Computed values

the Ta(110) surface carrying 9.8 adsorbed oxygen atoms per nm², with no termination before adsorption (simulation cell with a 0.92 nm² cross-section parallel to the surface) was studied in r2SCAN+rVV10 (remark: from a provisional projection), where its mean ICOHP in the starting surface of the tantalum–tantalum back bonds that remain intact, surface Ta subsequently bonded to 2 added O equals -2.38 eV and its mean ICOHP of the intact Ta–Ta back bonds after modification, for surface Ta bonded to 2 added O equals -1.88 eV.